Simulation summary

## Hf2N2Te in Immm
r2SCAN results
energy separation ΔE to the next valence band: 2.13 eV